DFT results

Formula	Space group	System	Theory	Computed smallest direct gap [eV]
SrTeO4	C2/c	(001) surface, 8.2 Å film	HSE03	2.713